Calculated properties

Calculations on the point defect Cu_C in 3C-SiC (#216) (charge +3, Cu relaxed off the site, like an interstitial beside a vacancy) with r²SCAN yield an on-site IFC of Cu (softest axis) of 9.2 eV/Å², an on-site IFC of Cu (intermediate axis) of 14.7 eV/Å² and an on-site force constant of Cu along the stiffest direction of 14.7 eV/Å².

With r²SCAN+rVV10, we obtain for the short-circuited Ru(0001)/Pca2_1-Hf0.5Zr0.5O2(111)/Ru(0001) heterostructure (6 cation planes thick, ordered alloy, hcp Ru strained to fit the film, abrupt single-domain model, polarization counted from cubic fluorite, with 1 O removed for each outermost cation at its top interface, polarized toward the top interface, at the interface that the polarization points toward) (remark: not checked against measurements) an interfacial separation (outermost film cations to first electrode plane) of 2.30 angstrom, a first-layer buckling of the electrode of 0.28 angstrom and a Bader charge per unit area of the electrode half nearer the interface of -6.64 e/nm².

With LAK on r²SCAN geometries, we obtain for a Zn atom (bonded to 4 O; to 5 O without the defect; 2.57 Å from the defect) at an O vacancy (charge 0; the missing O was bonded to 1 In, 1 Ga and 2 Zn; nearest metals Ga at 1.6 Å, Zn at 1.7 Å, In at 2.4 Å, Zn at 2.6 Å and Zn at 3.3 Å) in amorphous indium gallium zinc oxide with an atomic ratio of In:Ga:Zn = 1:1:4 (remark: such values missed their lab check; a learned potential made the glass) a ⁶⁷Zn quadrupolar coupling constant C_Q of -18.3 MHz.

Calculations on CH3NCH2 on the Si-terminated PtSi(011) surface (axes b < a < c) with optB88-vdW//rev-vdW-DF2 (remark: the same calculation in rev-vdW-DF2 missed its lab check on binding energies) yield a harmonic ΔG_ads at 200 °C, 10 Pa of -0.64 eV, a harmonic ΔG_ads at 300 °C, 10 Pa of -0.37 eV and a harmonic ΔG_ads at 400 °C, 10 Pa of -0.11 eV.